{"formula": "AgGeNa3Nb2O12Te", "sg": "C2", "xc": "r²SCAN", "magnetic moment per atom [Bohr magnetons per atom]": 0.0}
{"formula": "Ba2GaHfO5F", "sg": "I4mm", "case": "(110) surface", "xc": "r²SCAN", "γ_surf [J m-2]": 1.1}
{"formula": "MnFeGa2", "sg": "P4/mmm", "case": "(110) surface", "xc": "r²SCAN", "γ_surf [J m-2]": 1.6}
{"formula": "K12BiNb3O16 (potassium bismuth niobium oxide)", "sg": "R3m", "xc": "r²SCAN", "V/N [A^3/atom]": 17}
{"formula": "Mg6Sc2O9 (magnesium scandium oxide)", "sg": "P-31m", "xc": "HSE06", "computed Eg [eV]": 6.0}
{"formula": "Hf3PdSb7 (hafnium palladium antimonide)", "sg": "Pnma", "case": "(100) slab", "xc": "learned potential, on a structure that it relaxed and DFT didn't", "MLIP adsorption energy of H (MLIP-relaxed structure, no DFT relaxation) [eV]": -0.11, "MLIP adsorption energy of N (MLIP-relaxed structure, no DFT relaxation) [eV]": -0.54, "ΔE_H* − ΔE_N* (ML potential, geometry relaxed by the same potential and not by DFT) [eV]": 0.42}
{"formula": "Mn4ScN5", "sg": "R-3m", "case": "(10-17) surface", "xc": "r²SCAN", "γ_surf [J m-2]": 1.1}
{"formula": "As4Be2GeSi(110) surface", "sg": "I-4", "xc": "r²SCAN", "γ_surf [J m-2]": 1.0}